First-principles data

compound; symmetry; system; method; transition level ε(+/0) measured from the VBM [eV]; donor ionization energy (+/0) [eV]
Zn2BeO3; Imm2; Cl on O's site, site 2b at 0 0.5 0.3; HSE06; 3.52; 0.06